Simulation summary

Calculations on titanium-site molybdenum in TiZrAs2 (space group P6_3mc) (1 of 8 replaced) with HSE06 yield a density of states within about 0.4 eV of the Fermi level of 0.336 states/eV per atom.